Calculated properties

EAM (force field) predicts that a (110) slab of TiW6 (space group C2/m) (t_film = 13.0 Å) has a specific surface energy of 2.66 J m⁻².

r²SCAN gives the (100) surface of HfCoNiSi2 (space group P4/nmm) (3.7 Å film) a specific surface energy of 2.35 J m⁻².